Calculated properties

uncovered (100) face of copper, surface Cu atom (bonded to 8 Cu, and to N of the adsorbate; 0.2 Å above the adsorbate-free surface's top heavy atom; one of 2 alike) beside the adsorbed product of the step SiMe3(NMe2) → SiMe3* + NMe2*, adsorption density 0.99 nm⁻² / r2SCAN+rVV10 (remark: the product may have lower forms) / shortest Cu–Cu bond 2.54 Å / Cu-Cu bond length (max) 2.60 Å / length of the Cu-N bond to the adsorbed species 2.00 Å